Computed values

1. Ca3Hf2O7 (space group Cmc21): hybrid DFT (HSE06) formation energy from the elements -3.37 eV per atom
2. Y2Al2C3 (space group R-3m): DFT (r2SCAN) formation energy from the elements -0.48 eV per atom